Simulation summary

- hexagonal Pt₂B (P6₃/mmc, hexagonal): DFT (r2SCAN) a-axis lattice constant 2.933 angstrom, c lattice constant 10.33 angstrom